Computed values

1. a Ge dangling bond (backed by two Si and one Ge) near the interface of SiO2 on relaxed Si0.25Ge0.75(001), 0.9 Å into the Si0.25Ge0.75 from interface 1, total charge 0, reaction: Ge• + H2O → Ge-OH + H: r2SCAN + harmonic transition-state theory (remark: one path at one site in one model; the released atom ends up bonded, not free; the products have a lower arrangement; only H's modes are counted; no tunnelling; not checked against measurements) reverse-rate isotope ratio, H over D, at T = 125 °C 2.2, reverse-rate isotope ratio, H over D, at T = 400 °C 1.7